DFT results

Crystal & Symmetry & Case & Functional & Remark & Result \\
\hline
Cd3MgTe4 & Pmm2 & point defect Hg_{Cd} (site 1 of 2), substituted fraction x = 1/12 & MACE-MPA-0+D3(BJ) (machine-learned potential) & - & substitution energy 0.5 eV \\
IrCoAg2Te4 & P2/m & - & HSE & doubtful & computed band gap 0.4 eV \\
Zr4N3 & I4/mmm & - & r²SCAN+D3(BJ) & - & volume 14 Å³ per atom \\
AlGa2In5N8 & P3m1 & point defect Cd_{In} (site 1 of 5), substituted fraction x = 1/20 & HSE & doubtful: the k-mesh, or the interpolation on it, may be too coarse & computed widest gap near the Fermi level 1.095 eV \\